Simulation summary

According to SOGGA, Hf4V4Si3Ge in Amm2 (remark: doubtful: it includes the strain energy of another functional's geometry) has an energy of mixing from HfVGe and HfVSi in the I4/mmm structure of -0.600 meV/atom.